crystal & symmetry & case & theory & remark & total spin moment per cell [μB] & maximum atom-resolved spin moment [μB] \\
\hline
ringwoodite (Mg₂SiO₄) & - & Al_Si, 1 in every 8 substituted & DFT (r2SCAN) & doubtful & 0.000 & 0.000 \\
ScAl₃C₃ (scandium aluminum carbide) & P6₃/mmc & neutral V_Al (3-fold site), calculated in a cell of 42 atoms & DFT-PBEsol & doubtful: the moment doesn't fit the electron count, so bands are partly filled on this k-mesh & 2.16 & 0.282 \\
defect chalcopyrite ZnIn₂Te₄ & - & neutral V_In (site 2 of 2), calculated in a cell of 35 atoms & DFT-PBEsol & - & 1 & 0.185 \\
Sr₆GaN₅ (strontium gallium nitride) & P6₃/mcm & neutral Cuᵢ, calculated in a cell of 24 atoms & revPBE & doubtful & 0.008 & 0.002 \\
AlPS₄ & P222 & F_S (site 2 of 2), 1 in every 16 substituted & PBE+D3(BJ) & - & 1 & 0.228 \\
KBiS₂ (potassium bismuth sulfide) & R-3m & neutral V_Bi, calculated in a cell of 28 atoms & PBE+D3 & - & 3.002 & 0.129 \\
HfSSe & P3m1 & Br substituting for S, 1 in 9 & PBE+D3(BJ) & doubtful & 0.020 & 0.001 \\
GaAl₂N₃ (gallium aluminum nitride) & P3m1 & neutral V_Al (site 1 of 2), calculated in a cell of 24 atoms & PBE+D3(BJ) & doubtful: the moment doesn't fit the electron count, so bands are partly filled on this k-mesh & 1.918 & 0.408 \\
Sr₂MgB₂O₆ & C2/m & Ge_B, Ge doping level: 25% & DFT-PBE & - & 0.999 & 0.281 \\
MgZnO2 & R-3m & Ni substituting for Zn, 1 in 7 & revPBE & - & 2 & 1.551 \\
ordered ScGa₀.₅Al₀.₅O₃ & R3 & neutral V_Sc (site 2 of 2), calculated in a cell of 40 atoms & revTPSS & - & 3 & 0.373 \\
BeGeS₃ & R3m & Bi_Ge, 1 in every 7 substituted & DFT (LDA) & doubtful & 0.002 & 0.000 \\